Calculated properties

AsSeBr [P6_3mc] / rev-vdW-DF2 / formation energy -0.41 eV per atom